DFT results

When the (10-10) surface of Mg3La3Ir2Au (P-62m, No. 189) (13.1 Å slab) is calculated with SOGGA, the density of states within about 0.2 eV of the Fermi level is 0.627 states/eV per atom.

We ran HSE06 on the (11-20) surface of La4Zn3Ga (R-3m, No. 166) (5.2 Å slab) and found that its density of states within about 0.2 eV of the Fermi level is 1.053 states/eV per atom.

When ordered PbSe0.8Te0.2 (Immm, No. 71) is calculated with PBEsol (remark: doubtful: the gap is so narrow that the bands may be inverted), the hole mass (harmonic mean over directions) is 0.115 m_e.

We ran PBEsol on the Y_Sr defect in SrSc2O4 (Cmcm, No. 63) (sublattice concentration 1/6) and found that its calculated widest gap near the Fermi level is 2.628 eV and its calculated gap between filled and empty levels is 0.000 eV.

When a (101)-oriented film of Hf3Zn2In (film thickness ca. 12 Å, Miller indices {301} in the underlying tetragonal lattice, Cu substitution at the outermost Zn positions) is calculated with HSE06, the work function is 3.99 eV.

When the (010) surface of Sn5Se5S (C2/m, No. 12) (8.7 Å slab) is calculated with HSE06, the calculated band gap is 0.00 eV.

We ran HSE06 on Ag4Pt5 (I4/mmm, No. 139) and found that its energy of formation is 0.02 eV/atom.

We ran BEEF-vdW on the (010) surface of FeF2 (Pbcn) (11.5 Å film) (remark: not the ground state) and found that its ionization energy is 5.33 eV.